First-principles data

A substitutional Pt impurity at the Ga site (PtGa) in rhombohedral Ga1 In1 O4 Zn1 in R3m, #160 (ordered model, neutral, 1 unpaired electron, averaged over directions) was studied in r2SCAN + T-matrix and Boltzmann transport (remark: this method missed its lab check; leaves out scattering by the defect's spin or reorientation; the real, disordered material conducts heat much less well), where its threshold defect concentration (10% decrease in lattice thermal conductivity κ_lat, 300 K) equals 1.2e+19 per cm³ and its threshold defect concentration (50% decrease in lattice thermal conductivity κ_lat, 300 K) equals 2.7e+20 per cm³.